Calculated properties

Task: estimate the SCAN result for WMoRu5Ir in Amm2.
Answer: D(E) averaged from about 0.2 eV below to about 0.2 eV above EF 0.807 states/eV per atom